[r2SCAN+rVV10] LiBiSe2 (Fd-3m): E_f = -0.83 eV per atom
[DFT-r2SCAN] TiNb₃O₆ (#148): E_f = -2.79 eV per atom
[r2SCAN+rVV10] Li₃Sb(OH)₆F₂ (#12): E_f = -1.74 eV per atom
[DFT-r2SCAN] Co₃Ni₂ (#213): E_f = 0.08 eV per atom
[DFT-r2SCAN] BaSc₂₄S₂₅ (#87): E_f = -2.08 eV per atom
[DFT-r2SCAN] Y₂ThO₄ClF (#164): E_f = -3.89 eV per atom
[DFT-r2SCAN] Re2MnOsIr4 (Pmma): E_f = -0.25 eV per atom
[DFT-r2SCAN] Pt3Sb (I4/mmm): E_f = -0.18 eV per atom
[r2SCAN+rVV10] Na2CdTe2 (Ibam): E_f = -0.86 eV per atom
[DFT-r2SCAN] CoOs₃Si₄ (#229): E_f = -0.27 eV per atom
[HSE06+D3] GaSn₄I₆Br₃Cl₄ (#147): E_f = -0.74 eV per atom
[DFT-r2SCAN] LaLuB₂O₆ (#14): E_f = -3.29 eV per atom
[DFT-r2SCAN] NaTi₂TaN₄ (#160): E_f = -1.46 eV per atom
[DFT-HSE06] CsTaTeO6 (Imma): E_f = -2.01 eV per atom
[r2SCAN+U] WO₃ (#146): E_f = -2.17 eV per atom; vs measured: WO3 (P21/c): formation enthalpy = -201.45 kcal/mol (298 K, yellow form)
[DFT-r2SCAN] Si₂AsH₄ (#148): E_f = -0.01 eV per atom
[DFT-r2SCAN] Ag5F (P-3m1): E_f = -0.42 eV per atom
[r2SCANh] CaMg₁₅Ge₁₆AsN₃₁ (#1): E_f = -0.68 eV per atom
[r2SCAN+U] Ra₂CePtO₆ (#225): E_f = -2.65 eV per atom
[r2SCAN+rVV10] Pb₂AcBr₂F₅ (#129): E_f = -2.94 eV per atom
[r2SCAN+rVV10] Ba₂Ir₉Al₉ (#129): E_f = -0.89 eV per atom
[DFT-r2SCAN] LaNiC₂ (#38): E_f = -0.34 eV per atom
[DFT-HSE06] ScZrIrPtSb₂ (#160): E_f = -1.28 eV per atom
[r2SCAN+rVV10] Ge₁₂O₃N₁₄ (#8): E_f = -0.45 eV per atom
[r2SCAN+rVV10] AsO₂ (#15): E_f = -1.22 eV per atom; vs measured: As2O4 (phase not stated): formation enthalpy = -800.1 kJ/mol, or -1.3821 eV/atom (298 K)
[r2SCAN+U+rVV10] Cu(NO3)2 (P21/c): E_f = -0.46 eV per atom; vs measured: Cu(NO3)2 (phase not stated): formation enthalpy = -302.9 kJ/mol (298 K)
[r2SCAN+rVV10] LaAlN2 (Pmmn), no spin: E_f = -1.57 eV per atom
[DFT-r2SCAN] ScTi6Ru7 (R-3): E_f = -0.81 eV per atom
[r2SCAN+rVV10] CaBi₂Se₄ (#166): E_f = -0.96 eV per atom
[r2SCAN+rVV10] ordered InSb₀.₅As₀.₅ (#122): E_f = -0.27 eV per atom
[r2SCANh] CuZn10GaS12 (P31m): E_f = -0.95 eV per atom
[DFT-r2SCAN] Ac₂GaAlO₆ (#11): E_f = -3.13 eV per atom